Compound & Space group & Functional & Remark & Migration barrier for O by vacancies in all three directions, by HSE06 [eV] \\
\hline
Lu2MnTiO6 & P21/c & HSE06 (on a learned potential's structures, which DFT didn't relax again where its forces were small, with any size correction from that potential's own relaxations, and in HSE06's lattice) & here with no correction for the supercell's size & 1.05 \\
Ba3Zr2O7 & I4/mmm & a search for hops corrected in HSE06 (with a learned potential, which alone relaxed some or all structures) & here with no correction for the supercell's size & 1.81 \\